Calculated properties

Calculations on tetragonal AlB2N2P (I-4m2) (uniaxial strain ∥ [110]: +3%, transverse dimensions constant) with HLE16 yield a computed energy band gap of 1.80 eV.
With DD-r2SCANH, we obtain for orthorhombic Cs2AuCl (Cmcm) a computed energy band gap of 1.86 eV.
Calculations on rhombohedral In8PAs5Sb2 (R3m) with mBEEF yield a computed energy band gap of 0.00 eV.
With LDA+U, we obtain for rhombohedral SrVF6 (R-3m) (under biaxial strain of +2% in the (11-20) plane, other dimensions fixed) a computed energy band gap of 1.52 eV.
Calculations on orthorhombic ZrZnAl2 (Cmmm) with HSE06 hybrid DFT yield a computed energy band gap of 0.00 eV.
With DD-RSH-CAM, we obtain for tetragonal CaSr3S4 (P4/mmm) ((100) in-plane biaxial strain of +3%) a computed energy band gap of 4.23 eV.
With DFT-LDA, we obtain for triclinic Zn2Ge2P2SbAs (P1) a computed energy band gap of 0.31 eV.
With r2SCAN meta-GGA, we obtain for rhombohedral Mg2Cd5STe6 (R3m) ((0001) in-plane biaxial strain of -1.2%) a computed energy band gap of 0.87 eV.
Calculations on trigonal PbSn2Te3 (P-3m1) with r2SCAN meta-GGA yield a computed energy band gap of 0.44 eV.
Calculations on trigonal Na2LiRhH6 (P-3m1) ((0001) in-plane biaxial strain of -0.8%) with HSE06 hybrid DFT yield a computed energy band gap of 3.93 eV.
Calculations on LaPdAuAg (R3m) with HSE06 hybrid DFT yield a computed energy band gap of 0.00 eV.
With DD-RSH-CAM, we obtain for monoclinic YScGe2O7 (C2) ((001) in-plane biaxial strain of -2.4%) a computed energy band gap of 8.01 eV.
With SOGGA, we obtain for orthorhombic ZrTiNi6 (Cmmm) a computed energy band gap of 0.00 eV.
With HISS, we obtain for LuAgSSe (R-3m) (-3% biaxial strain in the (11-20) plane) a computed energy band gap of 2.68 eV.
Calculations on tetragonal ZrNbAs (P4/nmm) with HSE06 hybrid DFT yield a computed energy band gap of 0.00 eV.
Calculations on rhombohedral InBNP (R3m) (15 GPa) with HSEsol yield a computed energy band gap of 1.11 eV.
With HSE06 hybrid DFT, we obtain for ZrW2S5Se (Cm) (at 6 GPa) a computed energy band gap of 0.00 eV.
With DFT (PBEsol), we obtain for tetragonal BaCaSb (I4/mmm) a computed energy band gap of 0.00 eV.
With sX-LDA, we obtain for cubic Na2PdH6 (Fm-3m) a computed energy band gap of 3.08 eV.
Calculations on tetragonal BeCdO2 (I-42d) (12 GPa) with QSGW yield a computed energy band gap of 4.21 eV.
Calculations on hexagonal Ta2Ru3VN6 (P-6m2) with PBEsol+DMFT yield a computed energy band gap of 0.00 eV.
Calculations on rhombohedral TiTa3V2N6 (R32) (lattice fixed to that of TiTa3Nb2N6) with optB86b-vdW yield a computed energy band gap of 0.00 eV.
With HSE06 hybrid DFT, we obtain for hexagonal TaPdSi (P-62m) (lattice fixed to that of ZrPdSi) a computed energy band gap of 0.00 eV.
Calculations on tetragonal LaGaSiN (P4/nmm) with HISS yield a computed energy band gap of 0.00 eV.